Simulation summary

At the rMS-RPBEl level, Pt3CuAl2 (P3m1) shows a N(E) within ~0.2 eV of EF of 0.485 states/eV per atom.
According to rVV10, palladium selenite (P21/m) (-2.4% biaxial strain in the (001) plane) has a lowest ω_opt(Γ) (< 0 if imaginary) of 95.07 1/cm.
According to DFT-LDA, Co4Pd5 (I4/mmm) has a net magnetization of 0.99 Bohr magnetons per atom.
At the r2SCAN meta-GGA level, La5NaS8 (I-4) (remark: doubtful) shows a directionally averaged hole effective mass (harmonic mean) of 0.696 m_0.
According to DFT (PBEsol), Ti2AlN (R3m) has a mean atomic volume of 12.9 Å^3/atom.
At the RS-DDH level, bismuth oxysulfide (Pnnm) (+0.5% uniaxial strain along [001]) shows a calculated Eg of 1.51 eV.
At the WC level, ordered Na0.5K0.5Se0.5S0.5 (P3m1) shows a calculated lowest direct bandgap of 1.282 eV.
According to r2SCAN meta-GGA, CaZnCuGe2 (I-4m2) has a N(E) within ~0.2 eV of EF of 0.184 states/eV per atom, an intraband plasma frequency ωp (isotropic average) of 4.902 eV, a free-carrier plasma energy in the ab plane of 5.223 eV, a c-axis Drude plasma frequency of 4.186 eV, a ⟨ρλ⟩ (orientational average) of 19.54 10⁻¹⁶ Ω m² and a resistivity–mean free path product in the basal plane of 17.73 10⁻¹⁶ Ω m².